hybrid DFT (HSE06) gives a (101) slab of Mg2Pt4Pd2B in I4/mmm, #139 (13.9 Å thick film) (remark: doubtful) an electronic DOS in a window of about ±0.2 eV centered on the Fermi energy of 0.274 states/eV per atom. rVV10+SOC predicts that a sheet of NpSe3 in P21/m, #11 (1 monolayer) has an electronic DOS in a window of about ±0.2 eV centered on the Fermi energy of 0.697 states/eV per atom, a largest local magnetic moment (spin contribution) of 2.979 μB and a largest absolute orbital contribution to an atom's magnetic moment of 2.862 μB.